| compound | system | method | remark | quadrupole coupling constant C_Q of ¹¹⁵In [MHz] | η_Q |
|---|---|---|---|---|---|
| amorphous-phase InGaZnO4 | In atom (bonded to 5 O; 3.13 Å from the defect) at an O vacancy holding one H (charge +1; as H on metal; the missing O was bonded to 3 In; nearest metals In at 2.0 Å, In at 2.1 Å, In at 2.3 Å, Zn at 3.1 Å and In at 3.1 Å) | DFT (r2SCAN) | such values missed their lab check, which had only other elements; a learned potential made the glass | 201 | 0.76 |